Calculated properties

[r2SCAN+SOC] Pd3In (space group Pm-3m), Sr substituting for In, 1 in 8: substitutional energy = 0.49 eV
[mBEEF] FeB (iron monoboride) (space group Cmcm, No. 63), Bi-on-Fe substitution, 1 out of 12 (remark: doubtful: it includes the strain energy of another functional's geometry): substitutional energy = 8.29 eV
[r2SCAN+rVV10] Co2AlGe (space group P4/mmm, No. 123), In-on-Ge substitution, 1 out of 8 (remark: doubtful: it includes the strain energy of another functional's geometry): substitutional energy = -0.99 eV
[PET-OMAD-S (machine-learned potential)] La3Sn4Bi (space group I4/mcm, No. 140), Ge-on-Bi substitution, 1 out of 4: substitutional energy = -0.18 eV